Simulation summary

crystal  system  theory  remark  initial-state ΔBE(Zn 1s) vs. the Zn mean in the defect-free film [eV]  initial-state Zn 1s core-level shift (CLS) from the same atom's binding energy in the pristine structure [eV]
a-InZnO (In:Zn = 1:5)  Zn atom (bonded to 4 O; 3.10 Å from the defect) at an O vacancy holding one H (charge -1; as H on metal; the missing O was bonded to 2 In and 1 Zn; nearest metals In at 1.7 Å, Zn at 1.8 Å, In at 2.6 Å, Zn at 2.8 Å and In at 3.0 Å)  DFT (r2SCAN)  not checked against measurements; a learned potential made the glass; it may ionize in a larger cell; metals trap two of the electrons, and in HSE06 such forms are almost never as stable as charge +1; without the cell's charged background, about 0.2 eV higher per unit of positive charge; with the core hole its sign may differ  -0.31  -0.06